We ran DFT (PBEsol) on ZnCdSn2P3As (P1) (+2% biaxial strain in the (001) plane) and found that its atomic volume is 24.7 A^3/atom.

We ran DFT (PBEsol) on Al$_{4}$Ga$_{3}$ZnSr$_{2}$ (No. 115) (keeping the La$_{2}$ZnGa$_{3}$Al$_{4}$ lattice) and found that its D(E) averaged from about 0.2 eV below to about 0.2 eV above E$_{F}$ is 0.217 states/eV per atom.

When Ba$_{3}$As$_{2}$P (No. 189) is calculated with PET-OMAD-S+D3(BJ) (machine-learned potential), the VRH shear modulus G is 18.00 GPa, the Hill Young's modulus E$_{H}$ is 46.81 GPa, the elastic stiffness constant C$_{11}$ is 58.23 GPa, the elastic stiffness constant C$_{12}$ is 31.06 GPa, the elastic stiffness constant C$_{13}$ is 29.50 GPa and the elastic stiffness constant C$_{33}$ is 55.09 GPa.

When AlIr$_{2}$Mn (No. 225) (keeping the MnCo$_{2}$Al lattice) is calculated with DFT (PBEsol) (remark: without LO-TO splitting), the highest Γ-point phonon frequency is 447 1/cm.